RPBE//rev-vdW-DF2 predicts that the reaction Ti(NH2)F* + H* → Ti(NH2)* + HF* on N/Ti-terminated TiN(100) (remark: freeing the products takes more than this barrier; a much lower path may exist; a reactant or product has no intact minimum) has an activation barrier from the separately adsorbed reactants of 2.41 eV.

PBEsol ΔSCF on HSE06 geometries gives an O atom (bonded to 3 Hf at 2.04 to 2.09 Å; 2.2 Å from the defect's centre; 5.2 Å into the amorphous HfO2 from the interface) at an O vacancy (charge +1; spin moment 1 μB; 5.5 Å into the amorphous HfO2 from the interface) in a stack of amorphous HfO$_2$ on an amorphous SiO$_2$ substrate (remark: atoms' shifts narrowly missed their lab check; one small model of the interface; the mean of any spin-split line) a core-level O 1s binding-energy shift (relative to the same atom without the defect) of 0.30 eV.

DFT (r2SCAN) gives Ge on Si's site next to N on O's site in alpha-quartz SiO2 in P3221 (charge 0, C1 symmetry, atom: the defect's N, with 1 Si and 1 Ge as neighbours) an on-site force constant (stiffest axis, with all other atoms held) of 42.1 eV/Å², an on-site force constant (middle axis, with all other atoms held) of 10.7 eV/Å² and an on-site force constant (softest axis, with all other atoms held) of 3.89 eV/Å².

RPBE on rescaled r2SCAN geometries gives a freestanding 0.76 nm (100) film of Rh in Fm$\bar{3}$m, #225 (thickness: 4 atomic layers, adsorbate: N (ordered, top side only), coverage: 6.9 atoms/nm²) (remark: not checked against measurements) an adsorption energy per N atom (against ½ N2, negative if bound, without zero-point energy) of -0.30 eV.

RPBE on rescaled PBEsol geometries predicts that adsorbed atomic H on the (111) surface of Cu in Fm-3m (unreconstructed, with the A step (close-packed, with a square microfacet), on the vicinal (557) surface with terraces 12.4 Å wide, one H per 7.6 Å of step, with H at the step, in an hcp hollow, bonded to 2 Cu of the terrace and 1 Cu of the step's foot) (remark: not checked against measurements) has an energy relative to its best terrace site of 0.05 eV.

rev-vdW-DF2 gives MoF$_5$_ads + BH$_2$_ads → MoF$_4$_ads + BH$_2$F_ads over Mo(110) (remark: this method puts whole depositions too far uphill) a reaction energy (each species adsorbed separately) of -0.36 eV.

LC-ωPBE-D3(BJ)/SMD//B3LYP-D4 predicts that the reaction of the OH⁻ anion with Ge(OH)$_2$F–SiH$_3$ (model compound for SiGe) that cleaves the Ge–Si linkage in water (3 added explicit waters, c(etchant) = 1 mol/L, along the associative path) (remark: this method missed its lab check; the change with temperature is unreliable; ωB97M-V's barriers for Ge and SiGe are far above those from measured etch rates) has a log10 of the Eyring rate per bond in s⁻¹ (80 °C, 1 mol/L of etchant) of -5.3.

ωB97X-D3(BJ) predicts that gaseous POI2 (name: diiodooxophosphorus) has a zero-point energy of 0.157 eV.